Calculated properties

1. Ti2Ta3Ge3 [P63/mcm]: r2SCAN states at Fermi level with spin-orbit coupling 0.73 per eV per atom
2. V6WCo [No. 200]: r2SCAN states at Fermi level with spin-orbit coupling 1.11 per eV per atom, cohesive energy with spin-orbit coupling 5.02 eV/atom
3. La3Ir4Ga7 [C2/m]: r2SCAN states at Fermi level with spin-orbit coupling 0.49 per eV per atom
4. Th2GeSe [No. 166]: r2SCAN+rVV10 states at Fermi level with spin-orbit coupling 0.60 per eV per atom